DFT results

[HISS] (1 0 0)-oriented Zn4HgS3Se2 surface (#44), slab thickness = 3.9 Å: calculated E_gap = 3.35 eV
[HSEsol] (0 0 1)-oriented TiO2 surface (#62), slab thickness = 4.5 Å: calculated direct gap Eg,dir = 3.637 eV; vs experiment: bulk TiO2 (anatase, I41/amd): smallest direct gap = 3.5 eV
[PBEsol] (1 0 0)-oriented InPS2Se2 surface (#5), slab thickness = 8.8 Å: calculated E_gap = 1.57 eV
[HSE06] Al2O3 (P63/mmc), (10-10) surface, 5.2 Å film: calculated direct gap Eg,dir = 4.797 eV; vs experiment: bulk Al2O3 (sapphire, R-3c): band gap = 9.0 eV
[r2SCAN+rVV10] AlMoNbC (#186), Cr_Mo, 1 of 8 replaced: DOS within ~0.4 eV of EF = 0.448 states/eV per atom
[r2SCAN+D4] BiK2Rb (#187): electron band mass = 0.11 mₑ
[PET-OMAD-S (machine-learned potential)] Mg4Sc4Sn4PN11 (P1), far pair: pair binding energy (negative = bound) = -0.626 eV
[HSE06] CoPtNi3Al3 (Pm), neutral Al vacancy (site 1 of 3), 24-atom cell, from the pure elements (remark: doubtful: it includes the strain energy of another functional's geometry): E_f = 3.18 eV
[HSE06] Hf3Pd5 (P4/mmm), (110) surface, 7.2 Å film (remark: doubtful: it includes the strain energy of another functional's geometry): surface formation energy = 1.63 J m-2
[r2SCAN] Al4AsP3 (#221): density = 3.455 g/cm^3, average nearest-neighbor distance = 2.549 angstrom, unit-cell parameter a = 5.099 angstrom, mean As–neighbor distance (6 nearest neighbors) = 2.549 angstrom, mean P–neighbor distance (6 nearest neighbors) = 2.549 angstrom
[PBEsol] (10-10)-oriented Sn2SrSe3 surface (#164), slab thickness = 7.4 Å: EA = 4.45 eV
[r2SCAN] Ag2CuSnSe4 (I-4), (100) surface, 14.7 Å film: DOS within ~0.2 eV of EF = 0.540 states/eV per atom
[PBEsol] Zn3Hg2CdTe6 (#8), neutral V_Zn (site 1 of 3), 36-atom supercell, elemental reference states: E_f = 2.06 eV
[r2SCAN+D3(BJ)] CuScY (#157), neutral V_Cu (3-fold site), supercell of 27 atoms: DOS within ~0.4 eV of EF = 0.799 states/eV per atom
[HSE06] (11-20)-oriented InMo4GeC2 surface (#187), slab thickness = 7.8 Å (remark: doubtful: it includes the strain energy of another functional's geometry): surface formation energy = 2.19 J m-2
[r2SCAN] (1 0 0)-oriented Ni2CoMo3Si3 surface (#44), slab thickness = 7.4 Å: E_vac − EF = 4.81 eV